bare Si(100), with buckled dimers (p(2×2)) versus dried amorphous SiO2, with strained, exposed Si and 1.4 free OH per nm², initial uptake of SnCl4 with no inhibitor, precursor at 10 Pa | transition-state theory on HSE06-D3(BJ)//r2SCAN+rVV10 (no better than guessing on published processes) (remark: r2SCAN+rVV10 missed its lab check on sticking probabilities; first steps on ideal surfaces, not a film's selectivity; one patch of a glass that a learned potential made; the slab has a lower form; this approach missed its lab check on selectivity; uptake on bare Si may be too high) | log10 of the uptake rate on bare Si over that on dried SiO2 (250 °C) 2.1 | log10 of the uptake rate on bare Si over that on dried SiO2 (400 °C) 2.4 | log10 of the uptake rate on bare Si over that on dried SiO2 (550 °C) 2.6